DFT results

DFT-r2SCAN run on HfTaNi2Al2 in Cmc2_1 finished: compression modulus = 172 GPa
r2SCAN+rVV10 run on Fm-3m NaCl(100) on P213 FeSi(100) finished: interface separation energy = 0.464 J/m², minimum interfacial distance = 2.49 Å, interfacial dipole shift = -1.59 eV